At the PBEsol ΔSCF on r2SCAN+rVV10 geometries level, a Cl atom (bonded to Si, and to Hf of the surface; accepting an H bond from O) of intact adsorbed SiMe3Cl on hydroxylated monoclinic (-111) HfO2 with surface densities of 2.3 × 10¹⁴ cm⁻² terminal OH, 2.3 × 10¹⁴ cm⁻² bridging OH and 2.3 × 10¹⁴ cm⁻² H2O (coverage 0.76 per nm²) (remark: not checked against measurements) shows a Cl 2p3/2 XPS chemical shift from Cl bound to Si in gas-phase chlorotrimethylsilane (TMSCl) of -0.40 eV. According to PBEsol ΔSCF on r2SCAN+rVV10 geometries, a Cl atom (in Cl3HTa; bonded to Ta; Cl-Ta 2.25 Å) of the adsorbed product of the step O-TaCl4* + SiH4 → O-TaHCl3* + SiH3Cl (earlier: TaCl5 binds at O-H and loses Cl as HCl) on α-cristobalite SiO2(101) with 4.9 single silanols per nm² (coverage 0.61 per nm²) (remark: not checked against measurements; the product may have lower forms) has a ΔBE Cl 2p3/2 vs. gaseous TaCl5 reference averaged over 5 Cl atoms bonded to Ta of -0.31 eV.